| Compound | Space group | Functional | Electron effective mass m* [mₑ] |
|---|---|---|---|
| TaPb<sub>5</sub>Sb<sub>3</sub>O<sub>15</sub> | P3m1, no. 156 | DFT (PBEsol) | 0.48 |